At the DFT (r2SCAN) level, N_C at the Si core of the 30° Shockley partial dislocation in silicon carbide (F$\bar{4}$3m, no. 216) (Burgers vector 1/6⟨112⟩, line along ⟨110⟩, glide plane (111), core structure: glide set, with its core atoms paired along the line, one defect per 12.3 Å of line) (remark: this method missed its lab check in Si) shows a dislocation binding energy for a Fermi level 0.49 eV above the valence band maximum, positive if attractive of 0.28 eV and a dislocation binding energy for a Fermi level 1.72 eV above the valence band maximum, positive if attractive of 0.28 eV.